First-principles data

According to SCAN+rVV10, a Fr4RbBr5(100) slab (Immm, orthorhombic) (film thickness 5.1 Å) has an ionization potential of 5.71 eV.

According to HSE06, a (110) film of La3CuO6 (about 10 Å thick (on the ordered crystal's own axes), with Se for the outermost O) has an ionization potential of 6.17 eV.